Calculated properties

compound, symmetry, system, functional, remark, principal ¹³C hyperfine value (smallest in size) [MHz], principal ¹³C hyperfine value (middle in size) [MHz], principal ¹³C hyperfine value (largest in size) [MHz], core-polarization part of the isotropic ¹³C hyperfine coupling [MHz]
α-Al₂O₃, R3̄c, "C atom occupying an O lattice site (C_O), charge +1, spin 1/2, about C1 symmetry, nucleus: C with 1 O at 1.56 Å and 3 Al at 1.94 to 2.06 Å, part of the defect and with the most spin", DFT-HSE06, this charge is never the stable one, -10.8, -13.1, 198, -78.5
4H-SiC, P63mc, "interstitial Ti, 4H polytype, charge +2, spin 1, about C3v symmetry, nucleus: C with 4 Si at 1.87 to 2.05 Å and 1 Ti at 2.09 Å, 2.09 Å from the atom with the most spin, mean of 3 alike", DFT-HSE06, -, 0.51, -1.68, -4.81, -4.36